DFT results

gaseous CuS⁺, triplet, cation of: copper monosulfide; r²SCAN-D4//ωB97X-D3(BJ) (remark: the singlet is spin-contaminated, so the true gap is probably about twice this); triplet-to-singlet electronic energy change: 0.30 eV
(10-10) surface of AlN with one NH2 group bonded to each outermost aluminum and one hydrogen atom to each outermost nitrogen, band of the N-H stretch of weakly hydrogen-bonded NH bonded to three Al (one mode per cell) at the reacting site after the step N-H* + HfCl4 → N-HfCl3* + HCl, 0.9 nm² cell; HSE06-D3(BJ) (remark: not checked against measurements; the product may have lower forms); IR band intensity per simulation cell (electric field along the surface normal): 36 km/mol